First-principles data

| compound | space group | system | theory | remark | result | expt. |
|---|---|---|---|---|---|---|
| trigonal Sc₃Cu₄Sn₂ | P31m | Pt substituting for Cu (Pt_Cu) (9-fold site), 1 out of 12 | WC | doubtful: it includes the strain energy of another functional's geometry | substitutional energy -1.35 eV | - |
| hexagonal Ca₂NI | P6₃/mmc | La substituting for Ca (La_Ca), 1 out of 16 | HSE | doubtful: it includes the strain energy of another functional's geometry | substitutional energy 0.35 eV | - |
| (110)-oriented cubic TiTaFeCo surface | F4̄3m | 4.2 Å slab | vdW-DF2 | - | electronic density of states near the Fermi level (within about 0.2 eV) 1.006 states/eV per atom; near-EF spin polarization -0.91 %; maximum spin magnetic moment on a single atom 0.226 Bohr magnetons | - |
| tetragonal SrRu₂GeP | I4mm | Fe substituting for Ru (Fe_Ru), 1 out of 10 | SevenNet-l3i5 (machine-learned potential) | - | substitutional energy 0.53 eV | - |
| trigonal RbLiGeF₆ | P312 | - | PBEsol+D3 | doubtful | reciprocal of the direction-averaged inverse hole effective mass 8.164 m_0 | - |
| CaYO2Cl | C2/m | (010) surface, 7.9 Å film | HISS | - | ionization potential (IP) 6.72 eV | - |
| (100)-oriented orthorhombic NaNpCO₅ surface | Pmn2₁ | 4.9 Å slab | HISS | - | ionization potential (IP) 6.66 eV | - |
| Nb5W4Mo | P4/mmm | (110) surface, 9.1 Å film | HSE | doubtful: it includes the strain energy of another functional's geometry | surface formation energy 2.96 J/m² | - |
| triclinic SrAg₂BiF₈ | P1̄ | neutral F-site vacancy (V_F) (next to 1 Ag), vs. pure elements, 36 atoms/cell | r2SCAN+SOC | doubtful: it includes the strain energy of another functional's geometry | formation enthalpy 1.82 eV | - |
| rhombohedral RuTlF₆ | R3̄ | Pb substituting for Ru (Pb_Ru), 1 out of 4 | r²SCAN | - | net spin magnetic moment per cell 8 Bohr magnetons; maximum spin magnetic moment on a single atom 1.784 Bohr magnetons | - |
| RuB2 | Pmmn | Ca substituting for Ru, 1 in 8 | HSE | - | substitutional energy 5.40 eV | - |
| Sc2TeSe | P-6m2 | (11-20) surface, 7.7 Å film | r2SCAN+SOC | - | electronic density of states near the Fermi level (within about 0.2 eV) 0.756 states/eV per atom | - |
| zincblende MgSe | - | Cd substituting for Mg (Cd_Mg), 1 out of 27 | HSE | - | calculated widest band gap in the vicinity of the Fermi level 3.475 eV; calculated electronic gap between occupied and empty levels 3.475 eV | undoped MgSe (zinc blende, F-43m): band gap = 4.05 eV (300 K) |
| hexagonal LaCu₂Al₃ | P6/mmm | Co substituting for Cu (Co_Cu), 1 out of 18 | r²SCAN | - | electronic density of states near the Fermi level (within about 0.4 eV) 0.324 states/eV per atom | - |
| (001)-oriented cubic Mn₃CoSi surface | P2₁3 | 6.0 Å slab | GGA-PBEsol | doubtful: the cells may be in different spin or electronic states, so their differences needn't come from the stated change | electronic density of states near the Fermi level (within about 0.2 eV) 1.057 states/eV per atom; near-EF spin polarization 4.83 % | - |
| Ba4SnTe3S12 | Pm | - | HSEsol | doubtful: the result may have an error that comes from the set-up or the analysis | 50th-percentile optical transition energy 4.525 eV | - |
| (110)-oriented orthorhombic Cu₂SnS₃ surface | Cmc2₁ | 11.4 Å slab | MS1 | - | electron affinity 4.60 eV | - |
| BaAg12 | C2/m | neutral Ag interstitial, 26-atom cell, Ba-rich | HSE | doubtful: it includes the strain energy of another functional's geometry | formation enthalpy 1.36 eV | - |
| monoclinic CdHgMgO₃ | Cc | - | PBEsol+D3(BJ) | - | cell volume per atom 14.7 Å3/atom | - |
| Mn2ZnO6 | P-31m | (10-11) surface, 11.9 Å film | HSE | - | maximum spin magnetic moment on a single atom 2.611 Bohr magnetons | - |
| Pb2SeTe | C2/m | (010) surface, 11.1 Å film | GGA-PBEsol | - | electron affinity 4.33 eV | - |
| tetragonal MgAg₂GeSe₄ | I4̄ | - | r²SCAN | - | incompressibility 52 GPa | - |
| tetragonal RhPt₃Zn₄ | P4/mmm | Pd substituting for Pt (Pd_Pt) (site 2 of 3), 16.7% Pd doping | HISS | - | electronic density of states near the Fermi level (within about 0.4 eV) 0.141 states/eV per atom | - |
| tetragonal PtCu₂Al | I4̄m2 | neutral antisite Cu on the Pt sublattice (Cu_Pt), supercell size: 32 atoms | r²SCAN | - | mean outward relaxation of the nearest neighbours around the defect -0.037 angstrom; largest atomic shift in the host crystal 0.099 angstrom | - |